Computed values

H2O* on Si-terminated tetragonal WSi2(112) with O* preadsorbed at 14.5 nm⁻², 1.24 nm² cell by rev-vdW-DF2 (remark: this method missed its lab check on clean surfaces; the surface itself rearranges; the layer rearranges into a higher form than its reference, and a lower one may exist; the layer has a lower arrangement that the search missed; may include a further rebuilding of the surface) -> chemisorption or physisorption energy (negative if bound) -1.30 eV, change in adsorbate binding energy from the clean surface (positive = weakened, negative = strengthened) -0.85 eV
scandium and hydrogen co-doped monoclinic Hf0.5Zr0.5O2 (P21/c) with cation-site and anion-site dopant fractions of 3.12% and 1.56% respectively, stress-free, one quasi-random Zr16Hf15ScO63H cell by HSE (remark: not checked against measurements) -> mean electronic dielectric constant 4.39
ordered Ga0.5Al0.5Sb (space group P-4m2), Mo incorporated on the Al sublattice, an ordered alloy by r2SCAN+rVV10 (remark: the spin is unsure) -> number of unpaired electrons in the +1 charge state 2, number of unpaired electrons in the -1 charge state 0.0, Mo site-projected magnetic moment inside the PAW augmentation sphere, defect charge +1 1.88 μ_B
atomic H adsorbed on Mo(321) precovered with 1.8 C6H6 per nm², 1.67 nm² cell by rev-vdW-DF2 -> net Bader charge of the adsorbate -0.47 e, ΔΦ_ads 0.01 eV, harmonic ν_max of the adsorbate 1263 cm^-1
the reaction Al(CH3)2(Cp)* → Al(CH3)(Cp)* + CH3* on Al/Ru-terminated RuAl(110) by optB88-vdW//rev-vdW-DF2 (remark: the same calculation in rev-vdW-DF2 missed its lab check; no saddle was found on the path) -> peak energy of the proposed reaction pathway with respect to the gaseous reactant -2.81 eV
amorphous InGaO_x (In/Ga = 1/2), O atom (neighbours Ga at 1.88 Å (which has 5 O), Ga at 2.01 Å (6 O), In at 2.17 Å (6 O), In at 2.34 Å (6 O); 2.69 Å from the defect) at an O vacancy (charge +2; the missing O was bonded to 1 In and 2 Ga; nearest metals Ga at 2.1 Å, In at 2.1 Å, Ga at 2.2 Å, Ga at 2.6 Å and Ga at 3.4 Å), 1 eV broadening, energy scale calibrated to ZnO's measured peak by r2SCAN with a full core hole (remark: such values missed their lab check; a learned potential made the glass) -> O K-edge absorption onset at a cross section of 0.25 Mb 532.23 eV, centroid energy of the O K-edge absorption spectrum between 528 and 548 eV 538.75 eV, position of the 1st of 3 absorption peaks at the O K edge 534.7 eV, energy of the 2nd of 3 maxima in the oxygen K-edge X-ray absorption spectrum 538.9 eV, O K-edge absorption peak energy (3rd of 3 peaks) 541.6 eV
amorphous InGaO_x (In/Ga = 1/1), O atom (bonded to 3 In and 1 Ga at 2.01 to 2.29 Å), defect-free, quenched sample 8 by HSE06 on r2SCAN geometries (remark: such values missed their lab check; a learned potential made the glass) -> C_Q(¹⁷O) -2.97 MHz
otherwise clean Ge(001)-2×1, reaction SiHCl2* → SiHCl* + Cl* (decomposition of an adsorbed fragment; the group's Cl moves to a surface Ge atom that is three or more bonds from its site, and its Si atom bonds to a surface Ge atom that is two bonds from its site) at the two atoms of one dimer (Ge-SiHCl2 and Ge-H), 2.56 nm² cell by RPBE//r2SCAN+rVV10 (remark: not checked against measurements; a state with two lone dangling bonds may have a lower, spin-polarized form; the reference surface relaxed to a lower form) -> reaction energy (ΔE_rxn) 0.72 eV
the gas-phase oxidative addition RhCl(CO) + Cl2 → RhCl3(CO) by PBE0-D3(BJ)//ωB97X-D3(BJ) (remark: the same calculation in ωB97M-V missed its lab check on transition metals' reaction enthalpies) -> 298 K reaction enthalpy -201.0 kJ mol⁻¹
hydroxylated β-Ga2O3(010) with 5.8 terminal and 5.8 bridging OH/nm², reaction O-Ga(NMe2)2* + H2O → O-Ga(NMe2)(OH)* + HNMe2 (co-reactant's ligand exchange; following O-H* + Ga(NMe2)3 → O-Ga(NMe2)2* + HNMe2; the grafted Ga is bonded to one O and one OH of the surface), 1.37 nm² cell by r2SCAN+rVV10 (remark: the saddle covers only a later part of the step) -> lower bound on the imaginary vibrational wavenumber of the transition state 521 cm^-1
amorphous In-Ga-Zn oxide (In:Ga:Zn = 5:1:3), O atom (bonded to 2 In and 2 Zn at 1.99 to 2.19 Å), defect-free, quenched sample 6 by HSE06 on r2SCAN geometries (remark: such values missed their lab check; a learned potential made the glass) -> C_Q(¹⁷O) 3.56 MHz
Ti3SiC2 (space group P63/mmc), Sc diffusing by the vacancy mechanism, on Si's site, paired with a vacancy of Si by r²SCAN (remark: this method missed its lab check) -> extrinsic diffusion activation energy (fixed vacancy concentration) 1.10 eV
amorphous InZnO_x (In/Zn = 1/2), In atom (bonded to 4 O; 3.68 Å from the defect) at an O vacancy holding one H (charge +1; as H on metal; the missing O was bonded to 1 In and 3 Zn; nearest metals Zn at 1.7 Å, In at 1.9 Å, Zn at 2.2 Å, Zn at 2.7 Å and In at 3.3 Å) by r²SCAN (remark: such values missed their lab check, which had only other elements; a learned potential made the glass; the sign means little, as η is near 1) -> quadrupole coupling constant C_Q of ¹¹⁵In 171 MHz, asymmetry parameter η of the electric field gradient tensor 0.95
free-standing (0001) film of 8 cation layers cut from hexagonal (P-3m1) La2O3, indexed on a 3.9 × 3.9 × 6.1 Å cell, bare by HSE06 on r2SCAN+rVV10 geometries (remark: not checked against measurements) -> surface energy γ (mean of both faces) 0.72 J/m², ΔE vs. bulk hexagonal (P-3m1) 150.8 meV per cation, absolute value of the vacuum-level discontinuity across the film 0.00 eV
clean (100) surface of CaO, reaction Ca* + TiF4(g) → [1 Ti in Ca's place, with 2 F adsorbed]* + CaF2(g) at a top Ca atom (originally bonded to 5 O), 1.37 nm² cell by ωB97M-V//r2SCAN+rVV10 (remark: not checked against measurements) -> reaction energy of the conversion -0.05 eV
amorphous In-Ga-Zn-O (In:Ga:Zn = 1:2:1), O atom (bonded to 2 In, 1 Ga and 1 Zn; to 2 In and 1 Ga without the defect; 3.25 Å from the defect) at interstitial H (charge +1; as a hydroxyl; nearest metals Ga at 2.5 Å, Zn at 2.5 Å, Zn at 2.6 Å, In at 2.8 Å and Ga at 3.0 Å) by LAK on r2SCAN geometries (remark: such values missed their lab check; a learned potential made the glass) -> C_Q(¹⁷O) 2.23 MHz